First-principles data

AM05 run on Cu (R-3m) finished: density of states within about 0.2 eV of the Fermi level = 0.304 states/eV per atom, mean Fermi velocity = 10.11 10⁵ m/s
r²SCAN+D3(BJ) run on tetragonal NaK2Cl3 (I4/mmm) finished: calculated smallest direct gap = 5.775 eV